Computed values

r2SCAN predicts that SrLa2MgIr (P4/mmm) has a nearest neighbours (Mg–Ir) of 2.71 Å, a nearest neighbours (La–Ir) of 2.80 Å and a nearest neighbours (Sr–La) of 3.90 Å.
r2SCAN predicts that PtEr2 (Pnma) has a nearest neighbours (Er–Pt) of 2.78 Å.